crystal, symmetry, case, method, remark, ionization energy [eV]
BaO3Pd, No. 186, "(11-20) surface, 11.3 Å film", HSE06, -, 5.87
BiF4Li, No. 88, "(101) surface, 9.6 Å film", SCAN+rVV10, -, 7.30
AgTl2CrCl6, C2/m, "(010) surface, 10.3 Å film", HSE06, -, 7.52
Bi3ScSe6, No. 11, "(010) surface, 6.0 Å film", r²SCAN, -, 5.37
Ga4S2SeTe, -, isolated sheet, vdW-DF-cx, doubtful, 5.66
InRhO3, Pnma, "(001) surface, 10.5 Å film", r²SCAN, -, 5.17
CsLa2O4Rb, No. 187, "(11-20) surface, 7.4 Å film", HSE06, -, 3.39
Zr3N4, R-3m, "(11-20) surface, 6.8 Å film", GGA-PBEsol, -, 3.82
InGa5N6, C2, "(100) surface, 9.7 Å film", HSE06, -, 6.42
Br6Hg3Se2Zr, No. 14, "(001) surface, 6.8 Å film", r²SCAN, -, 5.65
Cd4Se2Te3Zn, No. 160, "(11-20) surface, 8.8 Å film", optPBE-vdW, -, 5.60
CaSnSr, No. 216, "(110) surface, 16.3 Å film", WC, -, 3.26
N2Se2Sr5, No. 12, "(100) surface, 11.5 Å film", vdW-DF-cx, -, 2.75
LiCNS, Pnma, "(010) surface, 5.4 Å film", HSE06, "doubtful: the cells may differ in a second way, such as a distortion that only some of them made, so their differences needn't come from the stated change", 7.26
Br2Cs, No. 139, "(110) surface, 6.9 Å film", r²SCAN, -, 5.84
NaPSe3, No. 2, "(100) surface, 17.6 Å film", r²SCAN, -, 5.80